First-principles data

crystal & case & method & remark & result \\
\hline
α-cristobalite SiO2(101) with 4.9 single silanols per nm² & band of the C-C stretch of CH2 bonded to C and N (2 modes per cell) at the reacting site after the step O-H* + SiMe3(NC4H8) → O-SiMe2(NC4H8)* + CH4, 1.6 nm² cell & DFT-PBEsol & not checked against measurements; the product may have lower forms; rough, from few k-points & IR band intensity per simulation cell (sum over both field directions parallel to the surface) 120 km/mol \\
clean Si(111)-2×2 with adatoms & band of the bend of SiH bonded to four Si (2 modes per cell) at the reacting site after the step Si2H6(g) → Si2H5* + H* (at an adatom and the nearest rest atom (bare Si and bare Si)), simulation cell of 1.5 nm² & r2SCAN+rVV10 & not checked against measurements; the product may have lower forms & infrared intensity per cell for polarization perpendicular to the surface 0.0 km/mol \\